## cubic MgPo (F-43m, No. 216)
AMSET without the carriers' screening of phonons (r2SCAN's bands fitted to HSE06's, with spin-orbit coupling) results
fraction of electron scattering due to polar phonons in the pure crystal at 900 K: 95 %
thermoelectric power factor (PF) anisotropy ratio, best/worst axis, with electron doping optimised for the best axis (AMSET, T = 900 K): 1.0
(S²σ)_max along the best-performing axis (n-type, T = 900 K, AMSET): 4.9 μW/(cm K²)
electrical conductivity σ calculated with AMSET for 10¹⁹ cm⁻³ electron doping at 900 K: 206 S/cm
electron mobility at n = 10¹⁹ cm⁻³ and 900 K (AMSET): 129 cm² V⁻¹ s⁻¹